Computed values

Compound  Symmetry  Functional  Remark  net magnetization [μB per atom]
indium chromium vanadium oxide (In₂CrVO₆)  R3, #146  r2SCAN+U  the magnetic order is undecided  0.50
calcium nitride (Ca₂N)  P3̄m1, #164  PBEsol  -  0.00
calcium lead titanium oxide (CaPbTi₂O₆)  R3, #146  r2SCAN  -  0.00
titanium copper antimonide (Ti₅CuSb₂)  I4/mcm, #140  r2SCAN  the magnetic order is undecided  0.06